Computed values

compound	case	theory	result
gaseous RhH(SiHCl2)Cp	-	ωB97X-D3(BJ)	electric dipole magnitude 2.43 D
isolated neutral B–Pt atom pair	lowest electronic state found, positive when Pt carries the partial positive charge	scalar-relativistic r2SCAN	dipole moment with the atoms 0.2 Å apart 0.35 D; dipole moment with the atoms 0.25 Å apart 0.23 D; dipole moment with the atoms 0.3 Å apart -2.02 D; dipole moment with the atoms 0.35 Å apart -2.15 D; dipole moment with the atoms 0.4 Å apart -1.97 D; dipole moment with the atoms 0.45 Å apart -1.81 D
isolated neutral Mg–Te atom pair	lowest electronic state found, positive when Te carries the partial positive charge	scalar-relativistic r2SCAN	dipole moment with the atoms 0.6 Å apart 3.77 D; dipole moment with the atoms 0.7 Å apart 1.41 D; dipole moment with the atoms 0.8 Å apart 0.37 D; dipole moment with the atoms 0.9 Å apart -0.38 D; dipole moment with the atoms 1 Å apart -0.93 D; dipole moment with the atoms 1.1 Å apart -1.32 D
gaseous ZrCp(OH)3	-	PBE0-D3(BJ)	dipole moment of the molecule, μ 2.66 D; highest occupied molecular orbital eigenvalue, ε_HOMO -7.26 eV; theoretical HOMO/LUMO gap, ΔEH-L 6.92 eV; zero-point energy (ZPE) 318.9 kJ/mol; standard molar entropy S°_m(298 K) 460 J/(mol K); strongest IR band position (harmonic) 4008 cm^-1
gaseous Ru(CO)3	-	ωB97X-D3(BJ)	electric dipole magnitude 2.70 D
gaseous HfF(OH)3	-	PBE0-D3(BJ)	dipole moment of the molecule, μ 3.07 D; highest occupied molecular orbital eigenvalue, ε_HOMO -9.16 eV; theoretical HOMO/LUMO gap, ΔEH-L 8.54 eV; zero-point energy (ZPE) 101.8 kJ/mol; standard molar entropy S°_m(298 K) 392 J/(mol K); strongest IR band position (harmonic) 4023 cm^-1
gaseous ScCp2Cl	-	ωB97X-D3(BJ)	electric dipole magnitude 3.62 D
gaseous Cu(nacnac)(PMe3)	nacnac: N,N'-dimethyl-2,4-pentanediiminato	PBE0-D3(BJ)	dipole moment of the molecule, μ 3.38 D; highest occupied molecular orbital eigenvalue, ε_HOMO -4.74 eV; theoretical HOMO/LUMO gap, ΔEH-L 4.41 eV; zero-point energy (ZPE) 808.3 kJ/mol; standard molar entropy S°_m(298 K) 595 J/(mol K); strongest IR band position (harmonic) 1539 cm^-1
isolated neutral N–Xe atom pair	lowest electronic state found, positive when Xe carries the partial positive charge	scalar-relativistic r2SCAN	dipole moment with the atoms 0.5 Å apart 2.88 D; dipole moment with the atoms 0.6 Å apart 0.86 D; dipole moment with the atoms 0.7 Å apart -3.34 D; dipole moment with the atoms 0.8 Å apart -2.27 D; dipole moment with the atoms 0.9 Å apart -1.86 D; dipole moment with the atoms 1 Å apart 0.54 D
gaseous Rh(SiH3)(acac)2	acac: acetylacetonate	ωB97X-D3(BJ)	electric dipole magnitude 0.41 D
gaseous Hf(NMe2)3(StBu)	-	PBE0-D3(BJ)	dipole moment of the molecule, μ 2.28 D; highest occupied molecular orbital eigenvalue, ε_HOMO -6.02 eV; theoretical HOMO/LUMO gap, ΔEH-L 5.68 eV; zero-point energy (ZPE) 965.0 kJ/mol; standard molar entropy S°_m(298 K) 676 J/(mol K); strongest IR band position (harmonic) 2969 cm^-1
gaseous Zn(tBu)2	name: bis(tert-butyl)zinc	ωB97M-V without VV10//ωB97X-D3(BJ)	permanent dipole moment (PDM) 0.00 D
gaseous NiCl2(OH2)	-	PBE0-D3(BJ)	dipole moment of the molecule, μ 4.07 D; highest occupied molecular orbital eigenvalue, ε_HOMO -8.13 eV; theoretical HOMO/LUMO gap, ΔEH-L 4.45 eV; zero-point energy (ZPE) 72.4 kJ/mol; standard molar entropy S°_m(298 K) 361 J/(mol K); strongest IR band position (harmonic) 463 cm^-1
gaseous BiCl2Br	-	PBE0-D3(BJ)	dipole moment of the molecule, μ 3.58 D; highest occupied molecular orbital eigenvalue, ε_HOMO -8.54 eV; theoretical HOMO/LUMO gap, ΔEH-L 6.10 eV; zero-point energy (ZPE) 7.1 kJ/mol; standard molar entropy S°_m(298 K) 367 J/(mol K); strongest IR band position (harmonic) 327 cm^-1
gaseous Rh(CO)(N2)	name: carbonyl(dinitrogen)rhodium	ωB97M-V without VV10//ωB97X-D3(BJ)	permanent dipole moment (PDM) 2.09 D
gaseous AsH(iPr)	name: hydrido(isopropyl)arsenic	ωB97M-V without VV10//ωB97X-D3(BJ)	permanent dipole moment (PDM) 1.14 D